First-principles data

r2SCAN+rVV10 gives the band of the C-H stretch of CH2 bonded to C and N (the lower in wavenumber of 2 such; 3 modes per cell) at the reacting site after the step N-H* + Hf(NEtMe)4 → N-Hf(NEtMe)3* + HNEtMe on Si(100)-(2×1) surface made up of H–Si–Si–NH₂ dimers with all NH₂ groups on one side of the row (cell covering 1.2 square nanometres) (remark: the product may have lower forms) an intensity-weighted harmonic frequency ΣI_iω_i/ΣI_i of 2893 cm-1, an anharmonic frequency (Morse estimate) of 2760 cm-1 and a harmonic band position after H → D exchange of 2113 cm-1.
PBEsol ΔSCF on r2SCAN+rVV10 geometries gives a surface Co atom (bonded to 9 Co, and to C and Co of the adsorbate; level with the adsorbate-free surface's top heavy atom; one of 3 alike) beside the adsorbed product of the step CCTBA → CO* + C11H10Co2O5* (CCTBA dissociates at its Co-C bond) on clean Co(0001) (surface concentration Γ = 1.19 nm⁻²) (remark: its lab check passed, but had no case like this; its calibration, in a metal, may not carry over; the product may have lower forms; about the mean of a spin-split line) a BE(Co 2p3/2) relative to the Fermi edge with single-line experimental calibration of 778.32 eV.
r2SCAN+rVV10 predicts that an S atom (bonded to C, and to Ru of the surface) of intact adsorbed COS on clean Ru(0001) (surface concentration Γ = 0.99 nm⁻²) (remark: at best metastable, as a reacted form is lower) has a r(S-C) of 1.59 Å, an adsorbate–surface S–Ru bond length of 2.41 Å and a vertical distance above the highest heavy atom of the adsorbate-free surface of 2.4 Å.
PBEsol ΔSCF on r2SCAN+rVV10 geometries gives an N atom (in a molecule with no bond to the surface; bonded to H, N and C; accepting an H bond from O, donating an H bond to O) of intact adsorbed MeNHNH2 on α-cristobalite SiO₂(101) slab with single (Q3) silanols at a coverage of 4.9 nm⁻² (surface concentration Γ = 0.61 nm⁻²) (remark: its lab check passed, but had no case like this) a BE(N 1s) relative to E_vac of the surface prior to adsorption (single-line experimental calibration) of 406.36 eV.
PBEsol on HSE06 geometries predicts that the yttrium–titanium complex (Y_Hf–Ti_Hf) in ordered Hf₀.₅Zr₀.₅O₂ [Pc] (polar orthorhombic phase, Hf and Zr in alternate (001) planes, charge 0, spin 1/2, about C1 symmetry, nucleus: Zr with 7 O at 2.03 to 2.29 Å, 2.27 Å from the atom with the most spin) (remark: not checked against measurements; a lower, rearranged state exists) has a ⁹¹Zr quadrupole coupling constant CQ of -32.9 MHz.
r2SCAN with semicore states gives an In atom (bonded to 6 O at 2.10 to 2.56 Å) in amorphous In-Ga oxide (In:Ga = 3:1) (defect-free, quenched sample 5) (remark: such values missed their lab check, which had only other elements; a learned potential made the glass) a C_Q(¹¹⁵In) of 346 MHz.
r2SCAN on r2SCAN+rVV10 geometries predicts that HfS2 (P-3m1) with Nb on 2.08% of the Hf sites (3.1×10²⁰ cm⁻³) (bulk layered crystal, periodic array of neutral dopants, at the undoped r2SCAN+rVV10 lattice, site symmetry 2/m, no spin-orbit coupling) (remark: not checked against measurements; another form is close in energy, and other methods may prefer it) has a VBM shift upon doping, with host-core alignment of -0.003 eV, a fraction of spectral weight preserved at the valence band edge of 100 %, a projection of the VBM state onto Nb of 0.0 %, a minority-minus-majority spin splitting of the valence band maximum (VBM) of 0.002 eV, a dopant-induced CB edge shift (host-core reference) of -0.013 eV and a spectral weight retained by the conduction band edge of 69 %.
r2SCAN meta-GGA gives an O atom (bonded to 3 In and 1 Zn; 2.55 Å from the defect) at an O vacancy (charge 0; the missing O was bonded to 3 In and 1 Zn; nearest metals Zn at 1.7 Å, In at 2.0 Å, In at 2.2 Å, In at 2.8 Å and Zn at 3.0 Å) in amorphous multicomponent oxide with In, Ga and Zn cations in a mole ratio of 5:1:3 (remark: not checked against measurements; a learned potential made the glass; it may ionize in a larger cell; with the core hole its sign may differ) an initial-state contribution to the O 1s binding energy shift from the average over O atoms in the defect-free film of -0.20 eV and an initial-state chemical shift of the O 1s XPS binding energy from the same atom's defect-free value of 0.08 eV.